Computed values

rev-vdW-DF2 run on 2L-MgCl2 (antiparallel, AbC AcB → AbC BaC sliding), bottom-up stacking notation, uppercase anions (remark: not checked against measurements; this method probably binds layers somewhat too strongly) finished: interlayer binding energy = 12.08 meV/Å^2, interlayer sliding barrier = 9.33 meV per unit cell, activation energy per unit area for layer sliding = 0.816 meV/Å^2